## ZrNbBSi (No. 160)
PET-OMat-S (machine-learned potential) results
mean atomic volume: 15.7 Å^3/atom

## Sb<sub>4</sub>Se<sub>3</sub>SI<sub>4</sub> (No. 6)
PBE+D3(BJ) results
average distance from Se to its 3 nearest neighbors: 2.747 Å
average distance from S to its 3 nearest neighbors: 2.637 Å

## Cd<sub>2</sub>SSe (No. 156), (11-20) face, 6.3 Å film
LAK results
conduction band minimum below the vacuum level: 3.81 eV

## TiMoC<sub>2</sub> (No. 166), neutral Mo-on-Ti antisite (MoTi), 28-atom cell, from the pure elements
PET-OMat-S (machine-learned potential) results
formation enthalpy: 2.36 eV

## Sc3In2GaN6 (C2/m), (010) surface, 4.8 Å film
PBEsol results
WF: 3.69 eV

## In<sub>5</sub>NAs<sub>4</sub> (No. 160), (11-20) face, 4.2 Å film
LDA results
conduction band minimum below the vacuum level: 4.01 eV

## MgAgAs-type LuAuSn, (110) face, 11.8 Å film
PBE results
WF: 4.06 eV

## Mg<sub>2</sub>Cu<sub>3</sub>Ag (No. 166)
LDA results
volumetric mass density: 6.601 g/cm3
mean distance to the closest neighbouring atom: 2.602 Å
unit-cell parameter a: 4.877 Å
unit-cell parameter c: 12.72 Å
average distance from Cu to its 6 nearest neighbors: 2.474 Å
average distance from Ag to its 6 nearest neighbors: 2.544 Å

## In<sub>3</sub>GaTe<sub>2</sub>Se<sub>2</sub> (No. 8)
PBE+D3(BJ) results
unit-cell parameter a: 17.03 Å
length of lattice vector b: 4.109 Å
unit-cell parameter c: 7.088 Å
volumetric mass density: 5.565 g/cm3
mean distance to the closest neighbouring atom: 2.655 Å
angle β between the conventional lattice vectors a and c: 95.48 degrees

## rock-salt ScN (No. 225), (110) face, 11.1 Å film
LDA results
WF: 3.49 eV

## PdNiGeSi, (010) film, about 12 Å thick (on the ordered crystal's own axes)
PBE results
mean density of states in a window of roughly ±0.2 eV centred on E<sub>F</sub>: 0.538 states/eV per atom

## Ta<sub>3</sub>Zr<sub>2</sub>NbSn<sub>2</sub> (No. 6)
PBEsol results
mean atomic volume: 19.2 Å^3/atom